First-principles data

Formula & Space group & Case & Theory & WF [eV] \\
\hline
ScZrZn2 & - & slab cut parallel to the (010) plane, t_film ≈ 14 Å, surface ∥ parent {110}_cubic, outermost Sc → Lu & SOGGA & 3.83 \\
LaMn6Sn4Ge2 & P6/mmm, hexagonal & (10-11) slab, film thickness 4.1 Å & DFT (LDA) & 4.54 \\
Zr2Ta2Rh & I4/mmm & (101) surface, 6.5 Å film & hybrid DFT (HSE06) & 2.96 \\
BaGa2Al4 & Cmmm & (110) surface, 8.6 Å film & vdW-DF2 & 3.75 \\
Ca3Pd2Au & P4/mmm, tetragonal & (110) slab, film thickness 7.4 Å & hybrid DFT (HSE06) & 3.13 \\
RuCo2Ni2 & C2/m, monoclinic & (001) slab, film thickness 10.6 Å & DFT-PBEsol & 4.31 \\
Y2Rh2Au & P4/mbm & (100) surface, 3.6 Å film & DFT-PBEsol & 3.38 \\
RuIr2NiAl4 & P4mm, tetragonal & (110) slab, film thickness 4.2 Å & SOGGA & 4.91 \\